Computed values

DFT (r2SCAN) run on Au1 Cu1 In1 Y1(110) surface (space group F-43m), 7.1-Å-thick slab finished: density of states within about 0.2 eV of the Fermi level = 0.536 states/eV per atom
DFT (PBEsol) run on La3Rh2In3 (space group C2/m) finished: density of states within about 0.2 eV of the Fermi level = 0.563 states/eV per atom, shear modulus (Hill average) = 32.92 GPa, Young's modulus (Hill average) = 84.93 GPa, Poisson's ratio (Hill average) = 0.290, longitudinal speed of sound in a polycrystal = 3.729 km/s, transverse speed of sound in a polycrystal = 2.029 km/s
DFT-LDA run on Hf4FeSi (space group P4/mcc), (101) surface, 6.1 Å film finished: density of states within about 0.2 eV of the Fermi level = 1.195 states/eV per atom
HSE12s+SOC run on Mo1 Nb1 O4 (space group I-4m2) finished: density of states within about 0.2 eV of the Fermi level = 0.211 states/eV per atom
hybrid DFT (HSE06) run on La2PdZn (space group P21/m) finished: density of states within about 0.2 eV of the Fermi level = 0.699 states/eV per atom
DFT (PBEsol) run on Co1 La4 Te2(100) surface (space group I4/mmm), 9.7-Å-thick slab finished: density of states within about 0.2 eV of the Fermi level = 1.058 states/eV per atom
DFT (PBEsol) run on Mg6 Sr2 Zn3(10-10) surface (space group P-62m), 14.7-Å-thick slab (remark: doubtful) finished: density of states within about 0.2 eV of the Fermi level = 0.635 states/eV per atom
r²SCAN+SOC run on Mo1 Nb2 W2(110) surface (space group Fmm2), 7.8-Å-thick slab finished: density of states within about 0.2 eV of the Fermi level = 0.877 states/eV per atom
DFT (PBEsol) run on Ru5 Ta2 V1(100) surface (space group Pbam), 8.0-Å-thick slab finished: density of states within about 0.2 eV of the Fermi level = 0.875 states/eV per atom
DFT (r2SCAN) run on Au1 Pd3 Zn1(001) surface (space group C2/c), 9.0-Å-thick slab finished: density of states within about 0.2 eV of the Fermi level = 0.457 states/eV per atom
DFT (r2SCAN) run on Bi1 Sc3 Te2, (001)-oriented film, thickness t ≈ 12 Å (ordered-cell indices), Se substitution at the outermost Te sites finished: density of states within about 0.2 eV of the Fermi level = 0.847 states/eV per atom
DFT (PBEsol) run on CrIr (space group Pmma), (100) surface, 6.3 Å film finished: density of states within about 0.2 eV of the Fermi level = 1.086 states/eV per atom, spin polarisation near the Fermi level = -6.77 %, largest spin moment on one atom = 0.963 μB
DFT (r2SCAN) run on Fe1 Ir8 (space group I4/mmm) finished: density of states within about 0.2 eV of the Fermi level = 0.886 states/eV per atom, spin polarisation near the Fermi level = 13.43 %, largest spin moment on one atom = 3.087 μB
DFT (PBEsol) run on Hf5 Mo1 Ru4(110) surface (space group P4/mmm), 6.8-Å-thick slab (remark: doubtful) finished: density of states within about 0.2 eV of the Fermi level = 1.108 states/eV per atom
DFT (PBEsol) run on MnP-type PdGe (space group Pnma), (110) surface, 9.1 Å film finished: density of states within about 0.2 eV of the Fermi level = 0.353 states/eV per atom
rMS-RPBEl run on SrInN (space group P4/nmm), (100) surface, 9.6 Å film (remark: doubtful) finished: density of states within about 0.2 eV of the Fermi level = 0.257 states/eV per atom